Relaxed structures from a DFT study of N on Te's site at the Te core of the 30° Shockley partial in CdTe (F-43m)

They can include metastable forms and reference structures, such as a clean host or a free molecule. Learned potentials proposed many of the starting structures, and made any amorphous part.

The defect in the dipole's cell (Cd288NTe287, charge +2, net moment 1 μB), relaxed in r2SCAN:
576
Lattice="24.8616 -22.7179 1.0841 23.4425 22.7179 -1.3517 0 0 18.5481" pbc="T T T"
Cd 33.169 11.867 -0.654
Cd 17.093 11.763 -0.554
Te 17.133 14.621 -0.55
Te 27.875 7.079 -0.457
Cd 22.463 7.978 -0.452
Cd 30.532 8.054 -0.528
Te 22.469 10.822 -0.489
Te 30.513 10.883 -0.545
Cd 25.147 11.786 -0.485
Te 25.183 14.627 -0.455
Cd 19.827 15.554 -0.467
Cd 27.858 15.599 -0.491
Cd 27.946 4.249 -0.365
Te 19.902 18.405 -0.381
Te 27.932 18.435 -0.404
Cd 22.599 19.369 -0.356
Cd 25.525 0.457 -0.166
Cd 33.473 0.507 -0.148
Cd 31.099 -3.354 0.095
Cd 23.039 -3.336 0.052
Cd 17.489 0.454 0.111
Te 36.628 -4.205 0.197
Cd 36.604 -7.089 0.314
Cd 15.001 -3.487 0.542
Cd 39.342 -3.384 0.609
Cd 12.377 -7.041 0.662
Te 9.724 -8.027 0.756
Te 12.319 -4.219 0.876
Cd 7.159 -3.293 0.897
Te 39.609 -0.506 0.923
Te 47.644 -0.506 0.883
Cd 44.987 0.457 0.932
Te 7.394 -0.468 1.082
Cd 4.731 0.482 1.129
Te 14.917 -0.658 1.295
Te 4.904 3.318 1.323
Cd 39.955 4.369 1.327
Cd 7.627 4.199 1.384
Te 7.663 7.059 1.445
Te 39.924 7.174 1.413
Cd 12.11 0.35 1.467
Te 12.926 3.157 1.506
Cd 10.344 8.009 1.537
Cd 37.239 0.748 1.568
Te 37.251 3.505 1.637
Cd 34.524 8.109 1.631
Cd 13.067 11.796 1.628
Te 15.713 6.948 1.714
Te 34.515 10.923 1.651
Cd 15.642 4.069 1.758
Te 31.885 7.104 1.787
Cd 18.39 7.933 1.808
Te 18.43 10.793 1.765
Te 26.513 10.869 1.83
Cd 21.112 11.753 1.825
Cd 29.182 11.855 1.777
Te 21.162 14.604 1.848
Te 29.224 14.69 1.815
Te 21.249 3.285 1.915
Cd 31.924 4.281 1.866
Te 23.85 7.075 1.869
Cd 26.524 8.033 1.858
Cd 23.844 15.569 1.864
Cd 26.613 19.387 1.923
Te 29.294 3.282 1.961
Cd 23.925 4.242 1.956
Te 23.928 18.413 1.953
Te 26.851 -0.5 2.181
Te 34.863 -0.505 2.183
Cd 21.634 0.485 2.168
Cd 29.506 0.456 2.163
Te 19.013 -0.57 2.252
Cd 24.42 -18.46 2.449
Te 24.383 -4.272 2.382
Te 32.493 -4.266 2.431
Cd 27.057 -3.334 2.366
Te 21.733 -19.429 2.52
Te 24.478 -15.622 2.534
Cd 27.165 -14.673 2.504
Te 27.18 -11.829 2.525
Cd 29.867 -10.898 2.536
Te 29.852 -8.047 2.489
Cd 24.462 -7.111 2.485
Cd 32.538 -7.128 2.541
Cd 19.089 -3.407 2.467
Cd 35.186 -3.373 2.478
Cd 19.175 -14.635 2.628
Te 35.24 -11.85 2.608
Cd 21.825 -10.885 2.575
Te 21.786 -8.05 2.555
Te 37.951 -8.051 2.648
Te 19.141 -11.813 2.675
Cd 16.459 -7.314 2.711
Te 16.498 -4.497 2.689
Cd 40.651 -7.156 2.849
Cd 13.753 -10.891 2.856
Te 13.746 -8.071 2.915
Te 40.712 -4.29 2.927
Cd 43.429 -3.371 3.022
Cd 8.445 -6.995 3.08
Cd 11.076 -2.656 3.11
Te 8.561 -4.165 3.178
N 11.117 -0.476 3.203
Te 43.62 -0.521 3.236
Cd 41.004 0.508 3.25
Cd 9.075 0.288 3.322
Te 3.374 -0.491 3.431
Cd 0.707 0.463 3.473
Te 41.191 3.314 3.631
Te 9.003 3.197 3.657
Cd 38.581 8.104 3.748
Cd 11.669 4.234 3.831
Te 11.697 7.069 3.864
Te 35.894 7.202 3.939
Cd 35.853 4.404 3.97
Cd 14.396 7.962 4.02
Te 14.411 10.826 3.955
Cd 33.17 11.868 3.976
Te 15.001 -0.684 4.089
Te 17.175 3.236 4.084
Te 19.794 7.048 4.134
Cd 30.531 8.054 4.107
Te 22.474 10.835 4.146
Te 30.513 10.883 4.088
Cd 17.097 11.76 4.078
Cd 25.152 11.794 4.148
Te 17.134 14.617 4.084
Cd 27.862 15.603 4.134
Te 33.278 3.313 4.192
Cd 19.855 4.212 4.213
Te 27.873 7.079 4.178
Cd 22.477 7.994 4.182
Te 25.186 14.633 4.178
Cd 19.828 15.551 4.166
Te 27.937 18.439 4.231
Te 25.282 3.286 4.288
Cd 27.941 4.248 4.271
Te 19.902 18.402 4.253
Cd 22.599 19.364 4.274
Te 22.866 -0.497 4.535
Te 30.863 -0.512 4.499
Cd 17.632 0.47 4.472
Cd 25.525 0.462 4.505
Cd 33.479 0.507 4.493
Cd 28.439 -18.465 4.735
Te 28.419 -4.272 4.698
Cd 31.1 -3.351 4.736
Cd 23.059 -3.329 4.709
Te 25.744 -19.417 4.76
Cd 20.44 -18.449 4.846
Te 28.501 -15.621 4.818
Cd 31.199 -14.693 4.846
Cd 25.835 -10.889 4.842
Te 25.807 -8.046 4.81
Cd 28.488 -7.118 4.801
Te 20.401 -4.296 4.812
Te 36.626 -4.209 4.834
Te 20.47 -15.618 4.941
Cd 23.154 -14.667 4.857
Te 23.153 -11.83 4.894
Te 31.217 -11.84 4.856
Cd 33.908 -10.913 4.932
Te 33.915 -8.045 4.869
Cd 20.451 -7.13 4.888
Cd 15.068 -3.504 4.903
Cd 17.811 -10.925 5.029
Cd 36.6 -7.095 4.951
Cd 12.158 0.189 4.977
Te 17.794 -8.103 5.061
Te 15.112 -11.796 5.167
Cd 12.388 -7.046 5.201
Te 12.359 -4.213 5.203
Cd 39.339 -3.386 5.246
Te 9.734 -8.026 5.378
Cd 7.165 -3.297 5.483
Te 47.635 -0.509 5.501
Te 7.479 -0.47 5.627
Te 39.609 -0.508 5.563
Cd 44.981 0.46 5.563
Cd 4.789 0.469 5.726
Te 13.026 2.988 6.013
Te 4.935 3.305 5.955
Cd 7.66 4.188 5.951
Cd 39.954 4.367 5.967
Te 7.68 7.048 6.068
Te 39.923 7.172 6.054
Cd 37.239 0.748 6.206
Cd 10.378 7.963 6.214
Te 37.251 3.504 6.277
Cd 15.661 4.064 6.346
Te 15.726 6.946 6.34
Cd 34.529 8.123 6.266
Te 34.525 10.939 6.283
Cd 13.066 11.79 6.263
Te 31.89 7.11 6.422
Cd 18.398 7.936 6.446
Te 18.432 10.796 6.401
Cd 29.164 11.815 6.414
Cd 31.925 4.287 6.503
Te 23.84 7.057 6.504
Cd 26.512 8.013 6.495
Te 26.495 10.849 6.466
Cd 21.113 11.756 6.463
Te 21.161 14.606 6.484
Te 29.18 14.647 6.451
Cd 23.845 15.569 6.499
Te 21.228 3.278 6.554
Te 29.294 3.286 6.597
Cd 23.908 4.221 6.595
Te 23.924 18.413 6.586
Cd 26.607 19.391 6.553
Te 26.862 -0.502 6.835
Te 34.864 -0.505 6.826
Cd 21.448 0.457 6.808
Cd 29.515 0.461 6.809
Te 18.775 -0.514 6.862
Te 24.39 -4.272 7.04
Cd 27.063 -3.336 7.014
Cd 24.418 -18.46 7.081
Cd 27.159 -14.67 7.131
Te 29.85 -8.044 7.126
Cd 24.465 -7.11 7.132
Te 32.493 -4.264 7.07
Cd 18.999 -3.351 7.088
Cd 35.188 -3.374 7.117
Te 21.731 -19.427 7.158
Te 24.474 -15.621 7.171
Te 27.175 -11.827 7.161
Cd 21.828 -10.881 7.223
Cd 29.862 -10.895 7.164
Te 21.791 -8.048 7.213
Cd 32.536 -7.125 7.173
Cd 19.178 -14.649 7.279
Te 35.249 -11.886 7.254
Te 19.153 -11.829 7.344
Te 37.951 -8.056 7.282
Cd 16.402 -7.108 7.338
Te 16.341 -4.279 7.299
Cd 13.754 -10.826 7.481
Te 13.717 -7.999 7.525
Cd 40.65 -7.16 7.482
Te 40.713 -4.293 7.562
Cd 11.149 -3.363 7.632
Te 11.469 -0.553 7.621
Cd 8.404 -7.096 7.714
Cd 43.43 -3.371 7.656
Te 8.46 -4.271 7.801
Te 43.622 -0.522 7.87
Cd 41.007 0.51 7.888
Te 3.363 -0.486 8.009
Cd 8.771 0.462 7.997
Cd 0.695 0.463 8.082
Te 8.998 3.277 8.304
Te 41.192 3.317 8.271
Cd 11.782 3.99 8.368
Cd 38.578 8.124 8.378
Te 11.732 6.904 8.495
Cd 35.851 4.411 8.606
Te 35.893 7.21 8.576
Cd 14.38 7.945 8.639
Te 14.406 10.811 8.587
Cd 33.163 11.836 8.615
Te 17.13 3.263 8.729
Cd 30.526 8.038 8.745
Te 30.504 10.865 8.727
Cd 17.091 11.757 8.71
Te 17.132 14.617 8.719
Te 33.276 3.315 8.829
Te 19.794 7.038 8.771
Te 27.867 7.068 8.815
Cd 22.475 7.986 8.818
Te 22.472 10.829 8.783
Cd 25.149 11.787 8.786
Te 25.176 14.627 8.816
Cd 19.825 15.553 8.801
Cd 27.85 15.595 8.775
Te 25.274 3.279 8.925
Cd 19.825 4.194 8.853
Cd 27.934 4.238 8.907
Te 19.901 18.405 8.888
Te 27.916 18.433 8.865
Cd 22.599 19.367 8.91
Te 14.623 -0.581 8.963
Te 22.81 -0.496 9.131
Te 30.861 -0.512 9.145
Cd 17.314 0.457 9.115
Cd 25.478 0.453 9.126
Cd 33.478 0.509 9.136
Cd 28.438 -18.463 9.349
Te 28.42 -4.272 9.346
Cd 23.011 -3.327 9.337
Te 25.745 -19.419 9.387
Te 28.498 -15.62 9.44
Cd 31.189 -14.686 9.446
Cd 28.49 -7.118 9.442
Te 20.341 -4.262 9.423
Cd 31.101 -3.351 9.377
Cd 20.44 -18.447 9.488
Cd 23.155 -14.664 9.497
Te 23.154 -11.827 9.541
Te 31.219 -11.833 9.479
Cd 25.836 -10.887 9.483
Cd 33.908 -10.898 9.55
Te 25.808 -8.045 9.457
Te 33.919 -8.036 9.499
Cd 20.423 -7.097 9.519
Te 36.63 -4.209 9.471
Te 20.472 -15.616 9.594
Cd 36.607 -7.095 9.586
Cd 14.953 -3.304 9.626
Cd 17.791 -10.866 9.651
Te 17.75 -8.038 9.654
Te 15.103 -11.774 9.788
Cd 12.386 -7.121 9.891
Cd 39.343 -3.387 9.881
Te 9.718 -8.061 10.023
Te 12.335 -4.303 10.011
Cd 7.15 -3.32 10.136
Te 47.647 -0.507 10.131
Te 39.61 -0.508 10.198
Cd 44.989 0.452 10.196
Te 7.344 -0.479 10.262
Cd 4.677 0.484 10.341
Te 4.907 3.316 10.586
Cd 7.607 4.261 10.59
Cd 39.955 4.386 10.602
Te 7.666 7.104 10.687
Te 39.919 7.193 10.688
Cd 37.246 0.758 10.844
Te 13.113 3.198 10.836
Cd 10.381 7.975 10.76
Te 37.253 3.515 10.912
Cd 34.524 8.112 10.907
Te 34.521 10.926 10.927
Cd 13.073 11.79 10.895
Cd 15.764 4.203 11.039
Te 15.759 7.051 10.988
Te 18.446 10.836 11.039
Cd 31.917 4.277 11.141
Te 23.84 7.059 11.143
Te 31.884 7.1 11.062
Cd 18.443 7.986 11.082
Cd 26.513 8.01 11.133
Te 26.493 10.846 11.105
Cd 21.13 11.776 11.099
Cd 29.162 11.81 11.052
Te 21.164 14.622 11.121
Te 29.172 14.643 11.091
Cd 23.848 15.578 11.138
Te 21.225 3.285 11.19
Te 29.284 3.279 11.236
Cd 23.904 4.222 11.23
Te 23.922 18.421 11.225
Cd 26.604 19.398 11.195
Te 18.737 -0.481 11.441
Cd 13.557 0.386 11.357
Cd 21.418 0.456 11.412
Cd 29.481 0.453 11.442
Te 26.821 -0.502 11.464
Te 34.874 -0.502 11.462
Cd 27.035 -3.336 11.647
Cd 24.421 -18.463 11.711
Te 24.356 -4.261 11.669
Te 32.501 -4.265 11.707
Cd 18.971 -3.305 11.723
Te 21.737 -19.435 11.79
Te 24.484 -15.626 11.802
Cd 27.168 -14.674 11.763
Te 27.186 -11.831 11.793
Cd 29.871 -10.899 11.795
Te 21.765 -8.026 11.842
Te 29.86 -8.048 11.76
Cd 24.447 -7.1 11.767
Cd 32.544 -7.126 11.81
Cd 35.194 -3.372 11.754
Cd 19.167 -14.608 11.913
Te 35.253 -11.876 11.863
Cd 21.814 -10.862 11.857
Te 37.955 -8.055 11.919
Te 16.324 -4.271 11.915
Te 19.129 -11.782 11.973
Cd 16.399 -7.1 11.973
Cd 13.758 -10.867 12.131
Cd 40.654 -7.157 12.12
Te 13.735 -8.046 12.196
Te 40.715 -4.29 12.199
Cd 43.433 -3.37 12.294
Cd 8.397 -7.112 12.353
Cd 11.067 -3.283 12.375
Te 8.42 -4.284 12.457
Te 43.628 -0.52 12.507
Cd 41.011 0.51 12.52
Te 11.163 -0.469 12.648
Cd 8.553 0.567 12.608
Te 3.353 -0.479 12.673
Cd 0.684 0.461 12.729
Te 41.194 3.318 12.899
Te 8.937 3.363 12.931
Cd 11.68 4.239 13.049
Cd 38.582 8.129 13.026
Te 11.699 7.083 13.126
Cd 35.853 4.414 13.246
Te 35.897 7.213 13.217
Te 14.413 10.842 13.235
Cd 14.399 7.979 13.302
Cd 33.166 11.846 13.256
Te 17.205 3.296 13.388
Te 19.812 7.077 13.416
Cd 30.524 8.039 13.383
Te 22.479 10.846 13.422
Te 30.508 10.868 13.365
Cd 17.1 11.771 13.357
Cd 25.156 11.796 13.426
Te 17.137 14.629 13.36
Cd 19.831 15.558 13.444
Cd 27.851 15.603 13.418
Te 33.279 3.317 13.466
Cd 19.881 4.243 13.504
Cd 27.925 4.234 13.547
Te 27.865 7.066 13.455
Cd 22.496 8.007 13.46
Te 25.177 14.635 13.455
Te 19.904 18.409 13.529
Te 27.909 18.439 13.51
Te 25.262 3.278 13.566
Cd 22.601 19.371 13.553
Te 14.915 -0.486 13.794
Te 22.751 -0.484 13.773
Te 30.862 -0.514 13.765
Cd 25.432 0.447 13.76
Cd 17.538 0.505 13.828
Cd 33.478 0.51 13.765
Te 25.734 -19.419 14.025
Cd 28.421 -18.454 13.989
Te 28.419 -4.277 13.966
Cd 31.099 -3.352 14.007
Cd 22.985 -3.313 13.974
Cd 20.444 -18.449 14.115
Te 28.501 -15.613 14.08
Cd 23.162 -14.668 14.126
Cd 31.193 -14.673 14.096
Te 31.221 -11.824 14.12
Cd 25.842 -10.891 14.112
Te 25.812 -8.049 14.076
Te 33.923 -8.043 14.134
Cd 28.493 -7.123 14.072
Te 20.306 -4.239 14.061
Te 36.633 -4.209 14.108
Te 20.477 -15.618 14.206
Te 23.161 -11.831 14.157
Cd 33.917 -10.91 14.176
Cd 20.407 -7.078 14.156
Cd 36.608 -7.095 14.221
Cd 14.987 -3.279 14.23
Cd 17.781 -10.823 14.297
Te 17.725 -7.988 14.319
Te 15.107 -11.768 14.45
Cd 12.401 -7.12 14.536
Cd 39.346 -3.385 14.518
Te 9.727 -8.05 14.663
Te 12.384 -4.296 14.652
Cd 7.138 -3.299 14.792
Te 39.613 -0.506 14.833
Te 47.647 -0.503 14.783
Cd 44.989 0.457 14.837
Te 7.313 -0.462 14.947
Cd 4.654 0.486 15.029
Cd 12.532 0.473 15.034
Te 4.879 3.322 15.228
Cd 39.957 4.368 15.236
Cd 7.573 4.273 15.252
Te 7.653 7.114 15.346
Te 39.927 7.174 15.321
Te 12.982 3.274 15.405
Cd 10.354 8.015 15.448
Cd 37.243 0.748 15.481
Te 37.253 3.505 15.548
Cd 34.53 8.128 15.544
Cd 13.071 11.804 15.542
Cd 15.71 4.113 15.641
Te 15.734 6.986 15.634
Te 34.529 10.944 15.569
Te 31.891 7.111 15.699
Cd 18.412 7.958 15.726
Te 18.437 10.813 15.681
Te 26.496 10.849 15.743
Cd 21.12 11.764 15.74
Cd 29.165 11.817 15.688
Te 29.181 14.65 15.726
Te 21.227 3.277 15.847
Cd 31.922 4.288 15.776
Te 23.841 7.057 15.786
Cd 26.513 8.014 15.773
Te 21.164 14.613 15.763
Cd 23.847 15.574 15.781
Cd 26.604 19.397 15.844
Te 29.292 3.284 15.869
Cd 23.906 4.221 15.881
Te 23.921 18.417 15.867
Te 26.845 -0.505 16.065
Te 34.867 -0.505 16.095
Cd 21.413 0.45 16.11
Cd 29.5 0.458 16.064
Te 18.726 -0.479 16.238
Te 24.373 -4.271 16.276
Te 32.496 -4.267 16.339
Cd 27.048 -3.338 16.271
Te 21.733 -19.429 16.427
Cd 24.419 -18.46 16.353
Te 24.482 -15.622 16.439
Cd 27.169 -14.672 16.405
Te 27.184 -11.829 16.431
Cd 29.872 -10.9 16.442
Te 21.784 -8.045 16.447
Te 29.856 -8.049 16.398
Cd 24.46 -7.11 16.39
Cd 32.542 -7.129 16.441
Cd 35.189 -3.374 16.388
Cd 18.975 -3.312 16.394
Cd 19.178 -14.639 16.534
Te 35.245 -11.844 16.518
Cd 21.831 -10.879 16.479
Te 19.151 -11.816 16.571
Te 37.955 -8.044 16.56
Cd 16.372 -7.008 16.64
Te 16.28 -4.16 16.633
Cd 13.761 -10.825 16.784
Cd 40.655 -7.152 16.761
Te 40.716 -4.286 16.838
Te 13.726 -7.998 16.873
Cd 43.434 -3.367 16.934
Cd 8.402 -7.085 16.989
Cd 11.139 -3.34 17.029
Te 8.45 -4.261 17.094
Te 43.629 -0.519 17.147
Cd 41.011 0.508 17.16
Cd 8.664 0.461 17.274
Te 3.351 -0.483 17.357
Te 11.331 -0.511 17.37
Cd 0.686 0.464 17.386
Te 41.194 3.315 17.54
Te 8.914 3.298 17.559
Cd 11.624 4.192 17.734
Cd 38.582 8.103 17.653
Te 11.686 7.049 17.774
Te 35.894 7.203 17.85
Cd 35.851 4.405 17.879
Cd 14.381 7.96 17.937
Te 14.408 10.825 17.871
Te 17.105 3.194 18.037
Te 33.276 3.313 18.1
Cd 19.803 4.173 18.137
Te 19.78 7.018 18.052
Te 25.289 3.284 18.202
Te 22.868 -0.505 18.379
Te 30.856 -0.515 18.401
Cd 28.423 -18.454 18.645
Te 28.417 -4.274 18.602
Te 25.732 -19.416 18.669
Te 28.494 -15.612 18.727
Te 25.808 -8.047 18.714
Cd 28.491 -7.121 18.71
Te 20.378 -4.298 18.662
Cd 20.443 -18.448 18.756
Te 20.476 -15.617 18.848
Cd 23.161 -14.667 18.765
Cd 31.189 -14.684 18.767
Te 23.158 -11.83 18.798
Te 31.217 -11.831 18.769
Cd 25.841 -10.891 18.752
Cd 33.903 -10.89 18.83
Te 33.916 -8.029 18.776
Cd 20.444 -7.133 18.778
Cd 17.804 -10.901 18.895
Te 17.773 -8.076 18.876
Te 15.115 -11.798 19.071
